First-principles data

- fluorine adatom on oxygen-precovered ruthenium (0001) (13.8 × 10¹⁴ O atoms/cm²), 1.02 nm² cell: rev-vdW-DF2 shortest bond from adsorbate F to surface Ru 1.96 Å